DFT results

DFT (r2SCAN) predicts that Sc6TaO12 in R-3 has an E_form of -3.58 eV atom⁻¹.
hybrid DFT (HSE06) gives Ir3CuAl4 in P4/mmm an E_form of -0.93 eV atom⁻¹.
DFT (PBEsol) gives Y4Pt3Pd in P4/mmm an E_form of -1.09 eV atom⁻¹.
DFT (PBEsol) gives K2Li2TiSe4 in C2/m an E_form of -1.19 eV atom⁻¹.
N12 predicts that Nb4ZnSiC2 in P-6m2 has an E_form of -0.60 eV atom⁻¹.
DFT (r2SCAN) predicts that RhPd2Sn in P4/mmm has an E_form of -0.36 eV atom⁻¹.
DFT (r2SCAN) gives GaAl6As5P2 in R3m an E_form of -0.63 eV atom⁻¹.
vdW-DF-cx gives TaWMo2P4 in Pmm2 (remark: doubtful: it includes the strain energy of another functional's geometry) an E_form of -0.69 eV atom⁻¹.